At the HSE06 hybrid DFT level, KAg₃Cl₄ (I4̄2m) shows a calculated bandgap energy of 2.25 eV.
At the r2SCAN+rVV10 level, cubic PtBi₂ shows a second-order elastic constant C11 of 167 GPa, a second-order elastic constant C12 of 63.4 GPa and a second-order elastic constant C44 of 26.7 GPa.
According to r2SCAN meta-GGA, Tb₂Al (Pnma) has an average Tb Bader charge of 0.97 e and an average Al Bader charge of -1.95 e.
At the r2SCAN meta-GGA level, Y₆GaSe₂S₃ (C2/m) shows an unscreened plasma frequency of 4.00 eV, a √⟨v_F²⟩ of 6.50 ×10⁵ m/s, a product of electrical resistivity ρ and carrier mean free path λ of 20.5 ×10⁻¹⁶ Ω m², a minimum unscreened plasma frequency of 3.85 eV, a largest intraband plasma frequency of 4.25 eV and a ρλ product along the best axis of 18.8 ×10⁻¹⁶ Ω m².
At the r2SCAN meta-GGA level, Ca₃Mg₂ (Fdd2) shows a hyperbolic window width of 0.00 eV and an average interband ε₂ between 800 and 2500 nm of 27.
According to r2SCAN meta-GGA, Co₃Ni (P4/mmm) has a mean Co Bader volume of 10.7 Å3 and a mean Ni Bader volume of 11.0 Å3.
According to r2SCAN meta-GGA, LiLuCu₂F₈ (I422) has an in-plane (ab) hole effective mass of 18 mₑ.
According to r2SCAN+rVV10, KFeNbTe₃ (P2₁/m) has a saturation magnetic polarisation J_s of 0.14 T and a spin polarization ratio at the Fermi level of 48 %.